Calculated properties

## AlRh3Ca2 (R-3m, no. 166), In-for-Al substitution (InAl), 1 out of 4
HSE12s results
density of states within about 0.4 eV of the Fermi energy: 0.390 states/eV per atom

## SnCu2Au2 (I4mm, no. 107), Pt-for-Au substitution (PtAu) (10-fold site), 1 out of 10
r²SCAN+SOC results
density of states within about 0.4 eV of the Fermi energy: 0.313 states/eV per atom

## NiVP (P-62m, no. 189)
SCAN+rVV10 results
density of states within about 0.4 eV of the Fermi energy: 0.832 states/eV per atom

## manganese diantimonide (Pa-3, no. 205), (111) face, 7.5 Å thick
HSE results
density of states within about 0.4 eV of the Fermi energy: 0.379 states/eV per atom
spin polarization P close to the Fermi level: -4.08 %
maximum spin magnetic moment on a single atom: 4.132 Bohr magnetons

## A15 RhCr3 (Pm-3n, no. 223), Mn-for-Cr substitution (MnCr), 1 out of 24
GGA-PBEsol results
remark: doubtful
density of states within about 0.4 eV of the Fermi energy: 1.366 states/eV per atom
spin polarization P close to the Fermi level: -1.69 %
total spin moment per cell: 0.609 Bohr magnetons
maximum spin magnetic moment on a single atom: 1.787 Bohr magnetons

## Bi2FeZr3Hf3 (P31m, no. 157), Sc-for-Zr substitution (ScZr), 1 out of 9
r²SCAN-L results
density of states within about 0.4 eV of the Fermi energy: 0.799 states/eV per atom

## SrRhGa6 (P4/mmm)
TM results
density of states within about 0.4 eV of the Fermi energy: 0.343 states/eV per atom

## corundum-type V2O3 (R-3c), Mg substituting for V, 25% Mg
r²SCAN results
density of states within about 0.4 eV of the Fermi energy: 0.460 states/eV per atom
spin polarization P close to the Fermi level: 99.98 %
total spin moment per cell: 5 Bohr magnetons
maximum spin magnetic moment on a single atom: 1.444 Bohr magnetons